Compound  Space group  Method  Average volume per atom [Å3/atom]
triclinic HgNbSe₃  #1  r²SCAN+rVV10  24.9